compound; symmetry; theory; electron effective mass [m_0]
K2PdBr2Cl4; I4/mmm, tetragonal; r²SCAN+rVV10; 0.55